DFT results

r²SCAN+rVV10 predicts that GaEt3 adsorbed on a free sheet of graphene (molecular adsorbate, areal density 0.77 nm⁻²) has a closest nonbonded contact between adsorbate Ga and surface C of 3.40 Å.